Calculated properties

HSE06 gives a neutral Sn-on-Pt antisite in PtPdSn4 in P4/mmm (24-atom cell) a DOS near EF (about ±0.4 eV) of 0.349 states/eV per atom.

HSE06 gives GeRh4TiZn2 in P4/mmm, tetragonal a DOS near EF (about ±0.4 eV) of 0.230 states/eV per atom.

vdW-DF2 predicts that Ta2Mo2S7Te in P3m1 has a DOS near EF (about ±0.4 eV) of 0.417 states/eV per atom.

PBEsol predicts that substitutional Zr on the Ti site in Al2BiO6Ti in R3, rhombohedral (substitution level 1/4) has a DOS near EF (about ±0.4 eV) of 0.311 states/eV per atom, a spin polarization near the Fermi level of 85.63 %, a total spin magnetic moment of the cell of 3.97 μ_B and a largest atomic spin magnetic moment of 0.873 μ_B.

LDA (VWN) predicts that substitutional Cd on the Ga site (5-fold site) in CaGa6Ni in P4/mmm, tetragonal (substitution level 1/24) (remark: doubtful: the average over energy may be far from the value at the Fermi level itself, and can even change the other way) has a DOS near EF (about ±0.4 eV) of 0.290 states/eV per atom.

PBEsol gives Ni substituting for Co in Mn7Co in Fm-3m (1 in 4) a DOS near EF (about ±0.4 eV) of 1.397 states/eV per atom and a spin polarization near the Fermi level of 0.03 %.

r2SCAN predicts that substitutional Bi on the vanadium site in A15 PtV3 (substitution level 1/24) has a DOS near EF (about ±0.4 eV) of 1.063 states/eV per atom.

r2SCAN gives Hf substituting for Ti (13-fold site) in Ti4Rh3Co in P4/mmm (1 in 16) a DOS near EF (about ±0.4 eV) of 0.933 states/eV per atom, a spin polarization near the Fermi level of 6.52 % and a largest atomic spin magnetic moment of 1.474 μ_B.

r2SCAN gives HfZrMoN3 in P-6m2 a DOS near EF (about ±0.4 eV) of 0.522 states/eV per atom.

PBEsol predicts that Ru3V2 in I4/mmm, tetragonal has a DOS near EF (about ±0.4 eV) of 0.925 states/eV per atom.

PBEsol gives FeSbTe in Pnma, orthorhombic (remark: not the ground state) a DOS near EF (about ±0.4 eV) of 1.059 states/eV per atom, a spin polarization near the Fermi level of -55.53 %, a highest phonon frequency at q = 0 for the cell used in the calculation of 253.7 cm⁻¹ and a largest atomic spin magnetic moment of 2.283 μ_B.

HSE06 predicts that a neutral Hf vacancy (site 1 of 3) in Hf3NbO10Ti2 in Cm, monoclinic (48-atom simulation cell) has a DOS near EF (about ±0.4 eV) of 0.022 states/eV per atom, a spin polarization near the Fermi level of 70.86 %, a total spin magnetic moment of the cell of 5 μ_B and a largest atomic spin magnetic moment of 0.732 μ_B.

PBEsol+SOC predicts that a neutral Sr-on-Mg antisite (next to 8 Mg, 2 Sr and 2 Zn) in Mg4SrZn in Pmma, orthorhombic (24-atom simulation cell) has a DOS near EF (about ±0.4 eV) of 0.515 states/eV per atom.

HSE06 gives CaPd2Sb in Pnma a DOS near EF (about ±0.4 eV) of 0.234 states/eV per atom.

HSE06 predicts that substitutional Sn on the Ir site in Ba2IrO4 in I4/mmm, tetragonal (substitution level 1/5) has a DOS near EF (about ±0.4 eV) of 0.173 states/eV per atom.

LDA predicts that ordered Ge3.5Si2.5C in R3m, rhombohedral has a DOS near EF (about ±0.4 eV) of 0.110 states/eV per atom.

r2SCAN+SOC predicts that MoNTa in P4/nmm, tetragonal has a DOS near EF (about ±0.4 eV) of 0.268 states/eV per atom.

PBEsol gives Ga substituting for Si in YMn2Si2 in I4/mmm (5.56% Ga) a DOS near EF (about ±0.4 eV) of 0.633 states/eV per atom and a spin polarization near the Fermi level of -7.97 %.

BEEF-vdW gives substitutional Se on the P site (6-fold site) in MgP4V6 in P-6m2, hexagonal (substitution level 1/12) a DOS near EF (about ±0.4 eV) of 0.865 states/eV per atom.

PBEsol predicts that substitutional P on the As site (next to 6 Hf) in As2Bi2Hf3Zr in P3m1, trigonal (substitution level 1/8) has a DOS near EF (about ±0.4 eV) of 0.300 states/eV per atom.

PBEsol gives a neutral Nb-on-Au antisite in Au2Nb in I4/mmm, tetragonal (27-atom simulation cell) a DOS near EF (about ±0.4 eV) of 0.664 states/eV per atom.

TM gives Al8PdTi2 in P4/mmm, tetragonal a DOS near EF (about ±0.4 eV) of 0.486 states/eV per atom.

PBEsol gives Sc substituting for Sn in L12 Pt3Sn in Pm-3m (1 in 8) a DOS near EF (about ±0.4 eV) of 0.372 states/eV per atom.

HISS predicts that a neutral Ti vacancy (site 2 of 2) in BiTi6Zn in P-6m2, hexagonal (24-atom simulation cell) has a DOS near EF (about ±0.4 eV) of 0.651 states/eV per atom.